First-principles data

tetragonal Bi2MgCaRb2 in P-4m2, #115; PBEsol (remark: doubtful); orientationally averaged electronic relative permittivity εr,∞: 8.995; directionally averaged long-wavelength refractive index: 2.999
rhombohedral ScLuO3 in R3c, #161; r2SCAN; orientationally averaged electronic relative permittivity εr,∞: 4.203; directionally averaged long-wavelength refractive index: 2.050; optical birefringence (extraordinary minus ordinary): -0.064
trigonal Bi2AcLi2Na in P-3m1, #164; PBEsol (remark: doubtful); orientationally averaged electronic relative permittivity εr,∞: 16.27; directionally averaged long-wavelength refractive index: 4.033
orthorhombic RbTe in Pbam, #55, +2.4% uniaxial strain parallel to [100]; PBEsol (remark: doubtful); orientationally averaged electronic relative permittivity εr,∞: 6.575; directionally averaged long-wavelength refractive index: 2.564
Sr3ZrTi2O9 in P-3m1; PBEsol; orientationally averaged electronic relative permittivity εr,∞: 5.660; directionally averaged long-wavelength refractive index: 2.379; optical birefringence (extraordinary minus ordinary): -0.004
orthorhombic AuRbSe in Cmcm, #63; PBEsol; orientationally averaged electronic relative permittivity εr,∞: 4.872; directionally averaged long-wavelength refractive index: 2.207
tetragonal TaScBa2O6 in P4/mmm, #123; PBEsol (remark: doubtful); orientationally averaged electronic relative permittivity εr,∞: 5.165; directionally averaged long-wavelength refractive index: 2.273
orthorhombic Pb2SrTe3 in Immm, #71; EV93; orientationally averaged electronic relative permittivity εr,∞: 13.38; directionally averaged long-wavelength refractive index: 3.659
triclinic C9F5N in P-1, #2; r2SCAN; orientationally averaged electronic relative permittivity εr,∞: 2.649; directionally averaged long-wavelength refractive index: 1.628
tetragonal RbO4Cl in P42/nmc, #137, lattice parameters set to CsO4Cl values; PBEsol; orientationally averaged electronic relative permittivity εr,∞: 2.046; directionally averaged long-wavelength refractive index: 1.430; optical birefringence (extraordinary minus ordinary): -0.002 [lab value: unstrained RbO4Cl (orthorhombic): refractive index = 1.4701 (at 589 nm, single value)]
CdPbSSe in R3m; PBEsol (remark: doubtful); orientationally averaged electronic relative permittivity εr,∞: 14.58; directionally averaged long-wavelength refractive index: 3.819
monoclinic CH4As2Te in P21/c, #14; r2SCAN+D3(BJ); orientationally averaged electronic relative permittivity εr,∞: 4.237; directionally averaged long-wavelength refractive index: 2.058
tetragonal ZrAu3NaTe4 in P-42m, #111; PBEsol (remark: doubtful); orientationally averaged electronic relative permittivity εr,∞: 12.74; directionally averaged long-wavelength refractive index: 3.569
orthorhombic Bi2S2Te in Immm, #71; PBEsol (remark: doubtful); orientationally averaged electronic relative permittivity εr,∞: 19.30; directionally averaged long-wavelength refractive index: 4.393
rhombohedral Al6TeO12 in R-3, #148; SOGGA11; orientationally averaged electronic relative permittivity εr,∞: 3.552; directionally averaged long-wavelength refractive index: 1.885; optical birefringence (extraordinary minus ordinary): -0.019
tetragonal Al4GaN2As3 in I-4m2, #119; PBEsol (remark: doubtful); orientationally averaged electronic relative permittivity εr,∞: 10.00; directionally averaged long-wavelength refractive index: 3.163